First-principles data

When CaAgAs in Pnma is calculated with r²SCAN shifted to the HSE06 gap, the refractive index extrapolated to infinite wavelength is 3.57, the high-frequency relative permittivity is 12.7, the n at 589 nm is 4.32, the optical anisotropy Δn in the long-wavelength limit is 0.146, the birefringence Δn at 589 nm is 1.145 and the threshold energy for direct absorption of 1 per micrometer is 0.50 eV. When monoclinic C₁₂H₆N₂O₂S₂ in P2₁/c is calculated with r²SCAN+rVV10 shifted to the HSE06 gap, the refractive index extrapolated to infinite wavelength is 2.23, the high-frequency relative permittivity is 4.97, the n at 589 nm is 2.19, the optical anisotropy Δn in the long-wavelength limit is 0.272, the birefringence Δn at 589 nm is 0.596 and the threshold energy for direct absorption of 1 per micrometer is 1.61 eV.